Simulation summary

Q: What does r2SCAN give for BeGeAs2 [P41212]?
A: The net magnetic moment is 0.00 μB per atom.

Task: estimate the r2SCAN result for Ca2Ge3O8 [C2/m].
Answer: shear modulus 64 GPa and Young's modulus 168 GPa

Task: estimate the r2SCAN+D4 result for vanadium(V) oxide [C2/m].
Answer: theoretical band gap 2.01 eV
When V2O5 (phase not stated) is measured, the optical gap is 2.2 eV (undoped).

Q: What does HSE06, as a correction to r2SCAN+rVV10 give for the (001) surface of Lu2BiInS6 [C2/m]?
A: The ionisation energy by HSE06 is 7.01 eV and the electron affinity by HSE06 is 4.51 eV.

Q: What does r2SCAN+rVV10 give for SnV2Br6 [C2/m]?
A: The largest atomic moment is 2.51 μB, the magnetisation is 0.00 T and the lead of parallel spins over the best other order is -105.2 meV per magnetic atom.

Task: estimate the r2SCAN+rVV10 result for BiInSe3 [R3m].
Answer: bulk modulus 35 GPa

Q: What does r2SCAN give for the (120) surface of Nb2MoCN2 [Amm2]?
A: The work function is 4.09 eV.

Q: What does r2SCAN give for the (101) surface of VNi14Si [P4/mmm] (remark: on the VNi7 side of (101), N next to V, H to Ni and V)?
A: The barrier to splitting adsorbed NH3 in r2SCAN is 0.90 eV and the transition-state energy for splitting NH3 in r2SCAN is -0.31 eV.

Q: What does r2SCAN give for the (10-14) surface of Ti3Co4Be7Si [R-3m]?
A: The work function is 4.14 eV.

Task: estimate the HSE06 result for Mg3WN4 [I-42m].
Answer: net magnetic moment 0.00 μB per atom

Q: What does r2SCAN+rVV10 give for La3MgN [Pm-3m]?
A: The density is 5.49 g/cm³, the energy above competing phases is -34 meV/atom, the cohesive energy is 4.59 eV/atom and the states at Fermi level is 0.85 per eV per atom.

Q: What does HSE06 give for Ag6HgAl6O13 [R-3]?
A: The theoretical band gap is 2.31 eV.